indium mononitride (space group P6₃mc), basal 90° Shockley partial, 1/3⟨1-100⟩(0001) slip system, line direction ξ = ⟨11-20⟩, lowest-energy core of those found, dipole supercell with cores 12 Å apart; r2SCAN meta-GGA (remark: not checked against measurements; the cell has little or no gap, so it may not be converged); shortest In-N bond length at the N core 2.10 Å; length of the most extended indium–nitrogen bond at the nitrogen core 2.54 Å; In-In bond length (at the N core) 3.12 Å; minimum N-N bond length at the N core 1.29 Å; max. N-N bond length, N core 1.33 Å